ordered RbMg₁.₅Cd₀.₅F₆ [R3̄m] was studied in DFT-r2SCAN, where its calculated band gap equals 0.10 eV.